compound	space group	case	method	energy of formation [eV/atom]
ZnHf₂	I4/mmm	-	HSE06	-0.2
AgYMgLi	I-4m2	3 + 3 superlattice	r2SCAN	-0.1